According to r2SCAN+rVV10, wurtzite Al0.75Sc0.25N with As on 8.33% of the anion sites (stress-free, one quasi-random Al36Sc12N44As4 cell) has a mean Born effective charge of As (perpendicular to c) of -2.11 e and a mean Born effective charge of As (along c) of -2.63 e.